First-principles data

[HSEsol] Mn2HfWO8 in Cmmm, (010) surface plane, 7.0 Å film (remark: not the ground state; doubtful: it includes the strain energy of another functional's geometry): E_surf = 0.25 J/m²
[MACE-MPA-0 (machine-learned potential)] Ni3Au2In2 in R-3m, (0001) surface plane, 20.0 Å film: E_surf = 1.03 J/m²
[rVV10] Au2Sb in P6_3/mmc, (0001) surface plane, 12.8 Å film (remark: doubtful: it includes the strain energy of another functional's geometry): E_surf = 1.20 J/m²
[MS-B86bl] Ga2PSb in Cm, (010) surface plane, 10.2 Å film (remark: doubtful: it includes the strain energy of another functional's geometry): E_surf = 0.49 J/m²
[DFT (PBEsol)] La3PtTe2 in I4/mmm, (100) surface, 6.7 Å film: E_surf = 0.84 J/m²
[DFT (r2SCAN)] CuSbSe in Pmn2_1, (100) surface plane, 7.7 Å film: E_surf = 0.35 J/m²
[DFT (PBEsol)] Hf5In in P4/mmm, (110) surface plane, 6.6 Å film: E_surf = 1.71 J/m²
[PET-OMAD-S (machine-learned potential)] SnGe4SSe4 in R3m, (11-20) surface plane, 3.9 Å film: E_surf = 0.26 J/m²
[PET-OMat-S (machine-learned potential)] Y6BiSe5 in C2/m, (010) surface, 18.4 Å film: E_surf = 0.72 J/m²
[hybrid DFT (HSE06)] La2FeCoCGe2 in Cm, (010) surface plane, 10.1 Å film (remark: doubtful: it includes the strain energy of another functional's geometry): E_surf = 1.68 J/m²
[DFT (PBEsol)] Pd8Al2Sb in C2/m, (100) surface plane, 13.2 Å film: E_surf = 1.78 J/m²
[DFT (r2SCAN)] Ir4Al in I4/m, (101) surface plane, 9.7 Å film: E_surf = 2.91 J/m²
[hybrid DFT (HSE06)] LaAuO3 in P21/m, (100) surface, 3.8 Å film: E_surf = 0.54 J/m²
[DFT (r2SCAN)] Ca3Mg4 in P6_3/m, (0001) surface plane, 5.4 Å film: E_surf = 0.58 J/m²
[HISS] zinc tungstate in P2_1/c, (001) surface plane, 7.7 Å film (remark: doubtful: it includes the strain energy of another functional's geometry): E_surf = 0.94 J/m²
[DFT (r2SCAN)] HgSb2 in I4_1/amd, (110) surface plane, 4.1 Å film: E_surf = 0.05 J/m²
[HSEsol] TlO3Cl in R3m, (11-20) surface plane, 11.9 Å film (remark: doubtful: it includes the strain energy of another functional's geometry): E_surf = 0.12 J/m²
[DFT (PBEsol)] scandium(III) sulfide in R-3c, (10-10) surface plane, 5.5 Å film: E_surf = 0.92 J/m²
[PET-OMAD-S (machine-learned potential)] Sr2AgAl in P2_1/m, (010) surface plane, 9.3 Å film: E_surf = 0.61 J/m²
[MACE-MPA-0 (machine-learned potential)] LiLa2SbO6 in P2_1/c, (010) surface plane, 5.7 Å film: E_surf = 1.05 J/m²
[DFT-LDA] Ti6C5 in C2/m, (110) surface, 4.4 Å film (remark: doubtful: it includes the strain energy of another functional's geometry): E_surf = 3.25 J/m²
[DFT (r2SCAN)] vanadium digermanide in I4/mmm, (100) surface plane, 6.5 Å film: E_surf = 1.77 J/m²
[hybrid DFT (HSE06)] GaAl4AsSb4 in R3m, (11-20) surface plane, 8.6 Å film (remark: doubtful: it includes the strain energy of another functional's geometry): E_surf = 0.58 J/m²
[r²SCAN+D3(BJ)-ATM] SrYSe2F in P4/nmm, (101) surface plane, 7.8 Å film: E_surf = 0.76 J/m²
[r²SCAN+SOC] Hf3Mo2Pd in Cmmm, (010) surface plane, 13.7 Å film (remark: doubtful: it includes the strain energy of another functional's geometry): E_surf = 2.63 J/m²
[r²SCAN+rVV10] TiCo4Ge6 in I-42m, (001) surface plane, 12.7 Å film (remark: doubtful: it includes the strain energy of another functional's geometry): E_surf = 1.67 J/m²
[vdW-DF3-opt1] bismuth oxyselenide in C2/c, (001) surface plane, 11.5 Å film (remark: doubtful: it includes the strain energy of another functional's geometry): E_surf = 0.67 J/m²
[PET-OMAD-S (machine-learned potential)] BaAu2SiSe4 in I222, (001) surface plane, 4.1 Å film: E_surf = 0.28 J/m²
[DFT (r2SCAN)] HfPd8Al2 in Immm, (010) surface plane, 10.3 Å film: E_surf = 1.93 J/m²
[HSEsol] CuClI in P-1, (010) surface plane, 11.7 Å film (remark: doubtful: it includes the strain energy of another functional's geometry): E_surf = 0.44 J/m²
[HSE12] Li3AlGa2O6 in Cm, (010) surface plane, 4.6 Å film (remark: doubtful: it includes the strain energy of another functional's geometry): E_surf = 0.91 J/m²
[PET-MAD-S 1.6+D3(BJ) (machine-learned potential)] YScIn2N4 in P4mm, (110) surface plane, 9.4 Å film: E_surf = 1.25 J/m²